compound  symmetry  case  method  result
V5Ge2B  I4/mcm, tetragonal  (211) surface plane  DFT (r2SCAN)  specific surface energy 2.37 J/m2
Cu2Se3  Fdd2  -  r²SCAN+rVV10  average volume per atom 20.3 Å3/atom